Computed values

Formula	Symmetry	Method	Energy above hull [meV/atom]	Cohesive energy [eV/atom]	Density [g/cm³]	Formation energy with spin-orbit coupling [eV/atom]
La₃BiO₇	Cmcm	DFT-r2SCAN	10	6.01	7.09	-2.877